According to r²SCAN, a Zn atom (bonded to 4 O; 3.75 Å from the defect) at an O vacancy holding one H (charge +1; as H on metal; the missing O was bonded to 1 In, 1 Ga and 1 Zn; nearest metals In at 1.9 Å, Ga at 2.3 Å, Zn at 2.4 Å, In at 2.8 Å and In at 3.4 Å) in amorphous InGaZnO4 (remark: such values missed their lab check; a learned potential made the glass) has a C_Q(⁶⁷Zn) of 18.5 MHz and an asymmetry η_Q of the quadrupole coupling tensor of 0.29.